{"formula": "La3NiIn5", "sg": "P31m", "case": "neutral Ni-on-In antisite (9-fold site), 27-atom cell, from the pure elements", "xc": "MACE-MPA-0 (machine-learned potential)", "E_f [eV]": 0.5}
{"formula": "MgLa2Pt3Zn4", "sg": "No. 115", "case": "neutral point defect Zn_i, supercell size: 30 atoms, reference: pure elements", "xc": "r2SCAN meta-GGA", "E_f [eV]": 0.9}